a collision-limit estimate on ωB97M(2)//PBE0-D3(BJ) gives the gas-phase reaction Ti(iPr)4 → Ti(iPr)3 + iPr (remark: not checked against measurements) a log10 of an upper bound on the high-pressure rate constant in s⁻¹ (200 °C) of -6.8, a log10 of an upper bound on the high-pressure rate constant in s⁻¹ (300 °C) of -2.2 and a log10 of an upper bound on the high-pressure rate constant in s⁻¹ (400 °C) of 1.1.

a collision-limit estimate on CCSD(T)//PBE0-D3(BJ) predicts that the gas-phase reaction PMe2I → PMe2 + I (remark: not checked against measurements) has a log10 of an upper bound on the high-pressure rate constant in s⁻¹ (200 °C) of -8.3, a log10 of an upper bound on the high-pressure rate constant in s⁻¹ (300 °C) of -4.0 and a log10 of an upper bound on the high-pressure rate constant in s⁻¹ (400 °C) of -1.0.